First-principles data

compound & symmetry & theory & remark & formation energy [eV per atom] \\
\hline
Ag$_{3}$BaLu$_{2}$ & No. 123 & r2SCAN+SOC & - & -0.26 \\
ScPtCu & I4mm & SCAN & doubtful: it includes the strain energy of another functional's geometry & -0.88 \\
AlCaN$_{3}$Si & No. 4 & DFT-PBEsol & - & -1.42 \\
HfN$_{4}$WZr$_{2}$ & No. 10 & hybrid DFT (HSE06) & - & -1.32 \\
AuZn2Ga & P4/mmm & DFT (r2SCAN) & - & -0.10 \\
Sn4CGe3 & P-4m2 & hybrid DFT (HSE06) & - & 0.41 \\
SnTe$_{3}$ & No. 123 & PET-OMAD-S (machine-learned potential) & - & -0.13 \\
HfZr5N6 & P-6m2 & DFT-PBEsol & - & -1.88 \\
CLu$_{2}$N$_{2}$O$_{2}$ & No. 194 & WC & doubtful: it includes the strain energy of another functional's geometry & -2.18 \\
ordered HfTe$_{0.75}$Se$_{0.25}$ & No. 5 & SG4 & - & -0.86 \\
Al$_{4}$Cu$_{2}$IrRu & No. 156 & PET-OMat-S (machine-learned potential) & - & -0.40 \\
Cd2SnGeP4 & I-4 & hybrid DFT (HSE06) & doubtful: it includes the strain energy of another functional's geometry & -0.16 \\